According to SevenNet-0 (machine-learned potential), HfSi2O6 [C2] has a formation energy per atom of -3.01 eV atom⁻¹.

According to DFT (PBE), PbSnTe2 [R-3m] has a ρ of 7.059 g cm⁻³, a mean NN distance of 3.228 Å, a lattice constant a of 4.587 Å, a lattice parameter c of 22.50 Å and an avg. NN distance at the Te site (6 neighbors) of 3.245 Å.